crystal, symmetry, case, method, remark, result
CePd2In, P63/mmc, -, HSE12s, "doubtful: the run may have ended in a false, metastable or unconverged electronic or spin state", total magnetic moment per atom 0.17 μ_B/atom
BaPt₂GeBi (1 0 0), P2₁/m, 4.8 Å film, GGA-PBEsol, doubtful, mean density of states in a window of roughly ±0.2 eV centred on E_F 0.808 states/eV per atom
VMoSi (10-10), P-62m, 5.7 Å film, DFT-LDA, -, E_vac − E_F 5.18 eV
TbCo₂B₂, I4/mmm, -, GGA-PBEsol, not the ground state, mean atomic volume 11.3 Å3/atom
LaZnAl, P4/nmm, -, OFR2, -, mean density of states in a window of roughly ±0.4 eV centred on E_F 0.785 states/eV per atom
Ag₂SbAsSe₂, Pmn2₁, -, PET-OMAD-S (machine-learned potential), -, heat of formation -0.03 eV atom⁻¹
Mg₅Y, -, "(101)-cut slab, about 13 Å thick ({301} on the underlying tetragonal axes), with Ca for the outermost Mg", MGGAC, -, E_vac − E_F 2.97 eV
Ta₃MoN₄, P2/m, "B_N (next to 1 Mo and 5 Ta), 1 in 16", GGA-PBEsol, -, ΔE_sub 1.96 eV